Calculated properties

Crystal  Symmetry  System  experiment  Method  Remark  Result
TaSiC2  P63mc  -  -  optB88-vdW  -  DOS near E_F (about ±0.4 eV) 0.276 states/eV per atom
NbW3S4Se4  Pm  +0.75% strain applied along the [010] axis  -  r2SCAN+D3(BJ)  -  DOS near E_F (about ±0.4 eV) 0.229 states/eV per atom; E_strain 0.634 meV per atom; σ (uniaxial, tension positive) 1.426 GPa
Mo4Hf4CN7  Amm2  under an applied pressure of 5 GPa  -  DFT (PBE)  -  DOS near E_F (about ±0.4 eV) 0.418 states/eV per atom
Mo7CrN8  Pmm2  biaxial ε_∥ = +2.4%, (001) plane  -  DFT (PBEsol)  -  DOS near E_F (about ±0.4 eV) 0.498 states/eV per atom; average in-plane stress (σ_xx + σ_yy)/2 (tensile > 0) 17.39 GPa
TaW3GeSi7  Cm  +4.5% [010] uniaxial strain, lateral dimensions fixed  -  r2SCAN meta-GGA  doubtful: the average over energy may be far from the value at the Fermi level itself, and can even change the other way  DOS near E_F (about ±0.4 eV) 0.196 states/eV per atom
HfV2TaN4  P3m1  lattice parameters set to HfTi2TaN4 values  -  SCAN  -  DOS near E_F (about ±0.4 eV) 0.469 states/eV per atom
TaNbC2  P-6  +2.25% strain applied along the [0001] axis  -  r2SCAN meta-GGA  -  DOS near E_F (about ±0.4 eV) 0.476 states/eV per atom
W2MoReSe8  Pm  -  -  optB88-vdW  -  DOS near E_F (about ±0.4 eV) 0.321 states/eV per atom
Pt2NiCu9  P4/mmm  -3% biaxial strain in the (110) plane  -  DFT-LDA  doubtful  DOS near E_F (about ±0.4 eV) 0.428 states/eV per atom
hexagonal iron germanide  P6/mmm  FM  FeGe (hexagonal, P6/mmm): ordered moment 1.67 μB (for Fe, 4.2 K)  DFT (PBEsol)  -  DOS near E_F (about ±0.4 eV) 0.811 states/eV per atom; DOS spin polarization near E_F -53.33 %; highest spin moment of any atom 1.346 μB
Ge9Si2C5  Pm  under an applied pressure of 12 GPa  -  PBEsol+SOC  -  DOS near E_F (about ±0.4 eV) 0.263 states/eV per atom
thallium monotelluride (TlTe)  I4/mcm  biaxial ε_∥ = +1%, (100) plane  -  DFT (PBEsol)  doubtful  DOS near E_F (about ±0.4 eV) 0.284 states/eV per atom
MnZn4  Im-3m  -  -  DFT (PBEsol)  not the ground state; doubtful  DOS near E_F (about ±0.4 eV) 0.757 states/eV per atom; DOS spin polarization near E_F -14.63 %
Ti3W2Al11  P4mm  -0.8% strain applied along the [110] axis  -  DFT (PBE)  -  DOS near E_F (about ±0.4 eV) 0.395 states/eV per atom
W2NbCrN4  P3m1  +1% biaxial strain in the (0001) plane  -  DFT (PBEsol)  -  DOS near E_F (about ±0.4 eV) 0.490 states/eV per atom; E_strain 4.505 meV per atom; average in-plane stress (σ_xx + σ_yy)/2 (tensile > 0) 7.238 GPa
NbSn3S7Se  P3m1  on the lattice of NbMo3S7Se  -  PBE+D3(BJ)  -  DOS near E_F (about ±0.4 eV) 0.461 states/eV per atom
WIr3O8  C2/m  biaxial ε_∥ = +0.75%, (100) plane  -  DFT (PBE)  -  DOS near E_F (about ±0.4 eV) 0.420 states/eV per atom
CoIn2  C2/c  -  -  DFT (PBEsol)  doubtful  DOS near E_F (about ±0.4 eV) 0.832 states/eV per atom
Chevrel-phase NaMo6Se8  -  biaxial ε_∥ = +3%, (10-10) plane  -  vdW-DF-cx  -  DOS near E_F (about ±0.4 eV) 0.509 states/eV per atom
VTa2NbS8  Pmmm  -3% biaxial strain in the (001) plane, other dimensions held  -  DFT (PBEsol)  -  DOS near E_F (about ±0.4 eV) 0.554 states/eV per atom; DOS spin polarization near E_F 2.57 %; highest spin moment of any atom 0.127 μB; average in-plane stress (σ_xx + σ_yy)/2 (tensile > 0) -10.64 GPa
TaNb3S4Se4  P3m1  -  -  PBE+D3(BJ)  doubtful  DOS near E_F (about ±0.4 eV) 0.687 states/eV per atom
HfMoSe4  P-3m1  -  -  DFT-LDA  -  DOS near E_F (about ±0.4 eV) 0.206 states/eV per atom
Pb3Si4C5Ge2  Cm  -  -  DFT (PBE)  -  DOS near E_F (about ±0.4 eV) 0.262 states/eV per atom
SnTiNb2S8  P3m1  lattice parameters set to SnZrNb2S8 values  -  r2SCAN+D3(BJ)-ATM  -  DOS near E_F (about ±0.4 eV) 0.391 states/eV per atom